monoclinic HfO2 (P21/c), H on O's site, threefold O site, charge -1, H relaxed off the site
functional: GGA-PBEsol
distance r(H–Hf) to the nearest Hf (counting atoms neighbouring H or its initial position): 2.03 Å
2nd shortest H–Hf distance, counting neighbors of H and of its unrelaxed position: 2.11 Å
H–Hf distance for the 3rd nearest Hf atom among the neighbors of H and of its initial site: 2.12 Å
distance r(H–O) to the nearest O (counting atoms neighbouring H or its initial position): 2.47 Å
2nd shortest H–O distance, counting neighbors of H and of its unrelaxed position: 2.48 Å
H–O distance for the 3rd nearest O atom among the neighbors of H and of its initial site: 2.55 Å